First-principles data

transition-state theory on HSE06-D3(BJ)//r2SCAN+rVV10 gives the reaction O-H* + MoOCl4 → O-MoOCl3* + HCl at a full inhibitor layer of (dimethylamino)trimethylsilane (bound by SiMe3(NMe2) + H* → SiC3H9* + C2H7N; 2.8 per nm²) on amorphous SiO2 with 4.1 OH/nm² (10 Pa gas pressure, 1.45 nm² cell) (remark: not checked against measurements; one patch of a glass that a learned potential made; the slab has a lower form; with estimated vibrations) an activation energy for reaction out of the adsorbed state from the Arrhenius equation at 400 °C of 2.29 eV, a log10[k(400 °C)/s⁻¹] for the adsorbed precursor state reacting of -5.4, a log10 of the reverse rate constant in s⁻¹ at 400 °C of 2.4 and a log10 of the probability of reaction per gas-surface collision at 400 °C of -18.3.